{"formula": "monoclinic W₂TaHfO₈", "sg": "C2/m", "xc": "MGGAC", "remark": "doubtful: the cells may be in different spin or electronic states, so their differences needn't come from the stated change", "density of electronic states g(E) within roughly 0.4 eV on either side of the Fermi level [states/eV per atom]": 0.545}
{"formula": "orthorhombic Ni₃Se", "sg": "Cmcm", "case": "same cell size and shape as Pd₃Se", "xc": "vdW-DF2", "density of electronic states g(E) within roughly 0.2 eV on either side of the Fermi level [states/eV per atom]": 1.631, "spin polarization ratio near the Fermi energy [%]": -31.72, "maximum site-projected spin moment [μ_B]": 0.155}
{"formula": "trigonal CrNaSe₂", "sg": "P3̄m1", "xc": "DFT (PBEsol)", "longitudinal sound velocity vl (polycrystalline) [km s⁻¹]": 4.441, "aggregate shear-wave velocity VS [km s⁻¹]": 2.540, "θD from elastic constants [K]": 308.2}
{"formula": "triclinic C₁₆H₁₂N₂O₈PtS₄", "sg": "P1̄", "case": "at p = 4 GPa", "xc": "HISS+SOC", "theoretical band-gap energy [eV]": 2.17}